crystal, space group, system, theory, remark, result
trigonal Co2HfP2(10-11), P-3m1, 13.9 Å thick film, hybrid DFT (HSE06), -, electronic density of states near the Fermi level (within about 0.2 eV) 0.456 states/eV per atom
D022 TiAl3, I4/mmm, "V substituting for Al (site 2 of 2), 1 in 27", DFT (PBEsol), -, electronic density of states near the Fermi level (within about 0.4 eV) 0.517 states/eV per atom
triclinic MoNb3Ta(010), P-1, 10.3 Å thick film, DFT (r2SCAN), -, mean distance to the closest neighbouring atom 2.711 Å; distance between the top and bottom atomic planes of the slab 8.868 Å; shortest interatomic distance 2.582 Å
ZrP2O6F2, -, "neutral vacant phosphorus site in a sheet, supercell of 33 atoms", hybrid DFT (HSE06), -, E_vac − E_VBM 7.54 eV
YbH2O2Cl, P21/m, "(010) surface, 7.0 Å film", hybrid DFT (HSE06), doubtful; 4f levels left out, electron affinity (EA) 2.13 eV
tetragonal MgCaP, I4/mmm, -, TASK, -, CBM effective mass 0.71 m_e
monoclinic Fe3MnB4, Pc, -, DFT (PBEsol), -, formation energy per atom -0.48 eV per atom
tetragonal ZnCu6O8, I4/mmm, "phosphorus dopant on an oxygen site, sublattice concentration 1/16", WC, -, electronic density of states near the Fermi level (within about 0.4 eV) 0.407 states/eV per atom
SrMg5P4, P-3m1, -, DFT-LDA, doubtful: it includes the strain energy of another functional's geometry, formation energy per atom -0.84 eV per atom
monoclinic Zn2HgTe3, Cm, "neutral tellurium-on-mercury antisite, relative to the pure elements, supercell of 30 atoms", hybrid DFT (HSE06), doubtful: it includes the strain energy of another functional's geometry, defect formation energy 2.18 eV
tetragonal Zn2Pd3Nb(110), P4/mmm, 4.0 Å thick film, hybrid DFT (HSE06), -, electronic density of states near the Fermi level (within about 0.2 eV) 0.518 states/eV per atom
trigonal Pt4TiS3Se7, P3m1, "phosphorus dopant on a sulfur site (site 1 of 3), sublattice concentration 1/9", BEEF-vdW, doubtful: it includes the strain energy of another functional's geometry, energy of substitution 0.47 eV
tetragonal Bi4CuAu5, I4, -, MACE-MPA-0 (machine-learned potential), -, incompressibility 74 GPa
CuInW2O8, P2, "neutral W vacancy (site 2 of 2), 24-atom cell, from the pure elements", hybrid DFT (HSE06), -, defect formation energy 13.80 eV
Y6FeIn2, P-62m, "neutral In vacancy, 27-atom cell", DFT (r2SCAN), "doubtful: the cells may be in different spin or electronic states, so their differences needn't come from the stated change", electronic density of states near the Fermi level (within about 0.4 eV) 0.893 states/eV per atom; spin polarization near EF 7.40 %; total magnetization of the cell 4.665 Bohr magnetons; maximum spin magnetic moment on a single atom 1.728 Bohr magnetons
hexagonal IrB3, P63/mmc, "carbon dopant on a boron site (6-fold site), sublattice concentration 1/54", DFT (PBEsol), -, energy of substitution 2.33 eV
tetragonal RhIr3La2Ge4, P-4m2, "neutral vacant lanthanum site, supercell of 30 atoms", DFT (PBEsol), -, electronic density of states near the Fermi level (within about 0.4 eV) 0.545 states/eV per atom
orthorhombic Ru2YCP, Cmcm, -, SOGGA, -, electronic density of states near the Fermi level (within about 0.2 eV) 0.329 states/eV per atom
orthorhombic AgYSrSSe2(110), Cmcm, 3.9 Å thick film, MS1, -, electron affinity (EA) 3.21 eV
tetragonal W2MgCaO8, I-4, -, DFT (r2SCAN), doubtful: the cell is unstable against strain in DFT, incompressibility 94 GPa
tetragonal BiPt9Hf2, P4/mmm, -, r2SCAN+SOC, -, electronic density of states near the Fermi level (within about 0.4 eV) 0.407 states/eV per atom
orthorhombic V3Ti3W2Si8, Pmm2, "manganese dopant on a tungsten site (next to 6 Si, 2 Ti and 4 W), sublattice concentration 1/4", DFT (r2SCAN), -, electronic density of states near the Fermi level (within about 0.4 eV) 0.584 states/eV per atom
orthorhombic Mo3CP, Cmcm, -, DFT-LDA, -, electronic density of states near the Fermi level (within about 0.4 eV) 0.693 states/eV per atom
MnFe3Se4, P-42m, -, DFT (r2SCAN), "doubtful: the cells may be in different spin or electronic states, so their differences needn't come from the stated change", electronic density of states near the Fermi level (within about 0.4 eV) 0.756 states/eV per atom; spin polarization near EF 29.72 %